| Formula | Space group | Case | Theory | Energy of formation [eV/atom] |
|---|---|---|---|---|
| Sb3O3(BO3) | No. 4 | - | r2SCAN+rVV10 | -1.67 |
| CsFeO4 | Pnma | - | r2SCAN+U | -0.89 |
| CuAgP4 | No. 14 | - | GGA-PBEsol | -0.09 |
| GeSb2 | P-3m1 | - | r2SCAN+rVV10 | 0.14 |
| Ag2ZrV5Te8 | No. 2 | - | r²SCAN | -0.57 |
| Ta5CuGe2 | No. 140 | - | r²SCAN | -0.24 |
| Sc3ZrCoRh3SbTe3 | No. 8 | - | r2SCAN+rVV10 | -1.06 |
| ordered Sb2Te0.5Se2.5 | No. 160 | - | r2SCAN+rVV10 | -0.25 |
| Pt2Ag4Zn | I4/mmm | - | r²SCAN | -0.20 |
| TaO2 | Pca21 | no spin | r²SCAN | -2.69 |
| Heusler Ru2HfSn | - | - | r²SCAN | -0.68 |
| MnIrAl4 | No. 47 | non-spin-polarized | r²SCAN | -0.46 |
| KNaSb2Se4 | No. 1 | - | r2SCAN+rVV10 | -0.75 |
| ordered Mg0.5Hg0.5Sb2 | No. 22 | - | r2SCAN+rVV10 | -0.06 |
| Ca2AgN | P-1 | - | r²SCAN | -0.71 |
| Ba3ScN3 | No. 64 | - | r²SCAN | -0.96 |